Sr2MnO4 in I4/mmm (gap: own, wavelength: 248, period: 100, width: 30, height: 150) was studied in Meep, on r2SCAN with the gap of VASP's r2SCAN, where its wire-grid polarizer extinction ratio at 248 nm equals 14.4 dB and its pass-axis transmittance of the wire grid at 248 nm equals 55 %.

Within Meep, on r2SCAN with the gap of HSE06, Ge2TeS in R-3m is found to have a wire-grid polarizer extinction ratio at 248 nm of 18.4 dB and a pass-axis transmittance of the wire grid at 248 nm of 52 %.

AgAu4In in C2/m was studied in Meep, on r2SCAN, where its wire-grid polarizer extinction ratio at 248 nm equals 15.8 dB and its pass-axis transmittance of the wire grid at 248 nm equals 40 %.

Within Meep, on r2SCAN, α-tantalum hemicarbide is found to have a wire-grid polarizer extinction ratio at 248 nm of 36.7 dB and a pass-axis transmittance of the wire grid at 248 nm of 43 %.